* a-InGaZnO4 (low density, 5.24 g/cc), O atom (bonded to 2 In, 1 Ga and 1 Zn; 2.96 Å from the defect) at interstitial H (charge -1; as H on metal; nearest metals Zn at 1.7 Å, Zn at 1.8 Å, Zn at 2.9 Å, In at 3.0 Å and Ga at 3.6 Å): DFT-r2SCAN (remark: such values missed their lab check; a learned potential made the glass; usually not the lowest form at this charge; includes a lasting rearrangement of the glass; the sign means little, as η is near 1) nuclear quadrupole coupling constant C_Q of ¹⁷O -2.21 MHz, electric-field-gradient (EFG) asymmetry η 0.98
* glassy In2O3, O atom (bonded to 3 In at 2.03 to 2.13 Å) (the 3rd highest in coupling of 3 such), defect-free, quenched sample 4: r2SCAN with semicore states (remark: such values missed their lab check; a learned potential made the glass) nuclear quadrupole coupling constant C_Q of ¹⁷O 3.65 MHz
* c-silicon, defect pair of F in an interstitial position and a Zn substitutional, charge +1, spin 1, about Cs symmetry: PBEsol on HSE06 geometries (remark: the ground state is unsure; not fully relaxed; sensitive to the k-mesh) total fluorine spin population 0.02 electrons, total silicon spin population 1.83 electrons, total zinc spin population 0.16 electrons
* hexagonal vanadium disilicide, r2SCAN structure: LAK + Boltzmann transport with a constant relaxation time (remark: the same calculation in r2SCAN missed its lab check on Hall coefficients for a constant mean free path) low-field ordinary Hall constant at 295 K for a field applied along the a direction (positive if hole-like) -3.40 ×10⁻¹⁰ m³/C, ordinary part of the weak-field Hall coefficient at 295 K for H//c (R_H < 0 if electron-like) 2.21 ×10⁻¹⁰ m³/C, low-field ordinary Hall constant at 295 K, averaged over field directions (positive if hole-like) -1.53 ×10⁻¹⁰ m³/C
* amorphous Si3N4 film surface with NH2 and NH site densities of 4.3 and 4.3 nm⁻², respectively, reaction N-H* + Hf(NMe2)4 → N-Hf(NMe2)3* + HNMe2 (Hf(NMe2)4 = tetrakis(dimethylamido)hafnium) at a full inhibitor layer of hexafluoroacetylacetone (enol) (bound by Hhfac + NH2* → C5HO2F6* + NH3; 1.7 per nm²), less one molecule per cell,, 1.16 nm² cell, gas at 10 Pa: transition-state theory on r2SCAN+rVV10 (remark: not checked against measurements; its edge-sharing tetrahedra may be unusually reactive; one patch of a glass that a learned potential made; the slab has a lower form; with estimated vibrations) log10(net TOF / s⁻¹) at 150 °C, without competing reactions 1.6, log10(net TOF / s⁻¹) at 250 °C, without competing reactions 0.4, log10(net TOF / s⁻¹) at 350 °C, without competing reactions -0.4
* gaseous Nb((CH3)3CN)(N(CH3)2)3: PBE0-D3(BJ) dipole moment μ 1.03 D, E(HOMO) -5.81 eV, calculated HOMO-LUMO gap (E_LUMO − E_HOMO) 5.37 eV, zero-point energy 974.4 kJ/mol, S°(298 K) 654 J/(mol K)
* initially uncovered monoclinic-phase HfO2 (-111) facet following adsorption of 5.3 HBr per square nanometre, 1.31 nm² cell: r2SCAN+rVV10 (remark: a rebuilt layer, which a real surface needn't reach) shift of the vacuum level from the unmodified surface, relative to the potential deep in the slab 1.32 eV
* 4H-SiC (P63mc), interstitial Fe, net spin 3 μB at charge +1 and 2 μB at charge 0, in a metastable form at charge +1: DFT-HSE06 (remark: such energies were too low in their lab check) vertical emission energy for radiative capture of an electron by the defect in charge state +1 1.08 eV, vertical absorption energy for exciting an electron from the defect at charge 0 to the conduction band 1.85 eV, classical (Franck-Condon) emission energy for radiative hole capture at charge 0 1.29 eV, vertical photoionization energy for hole emission from charge state +1 2.06 eV
* tBuOH adsorbed on bare anatase TiO2(101), coverage 0.86 per nm², intact: r2SCAN+rVV10 adsorption energy (negative if bound) -1.29 eV
* unsupported (001) nanosheet comprising 3 cationic layers of m-ZrO2 (P21/c), bare: r2SCAN+rVV10 (remark: not checked against measurements; it may have no barrier to the lower form; only metastable) average bond length in cation layer 1 from the surface with the higher vacuum level 2.069 angstrom, average bond length in cation layer 2 from the surface with the higher vacuum level 2.132 angstrom, average bond length in cation layer 3 from the surface with the higher vacuum level 2.064 angstrom
* P(NH2)3(g) dissociating to P(NH2)2(g) and NH2(g): B2GP-PLYP-D3(BJ)//ωB97X-D3(BJ) (remark: not checked against measurements) dissociation energy at 0 K 3.43 eV
* VI3⁺ → I⁺ + VI2 in the gas phase: ωB97M-V//ωB97X-D3(BJ) (remark: not checked against measurements; includes a large, rough spin-orbit shift; unsure, as CCSD(T) disagrees) E_diss at 0 K 3.34 eV